Calculated properties

V3Mn3Si2 in R32, (10-14) surface, no spin by r2SCAN → work function 4.33 eV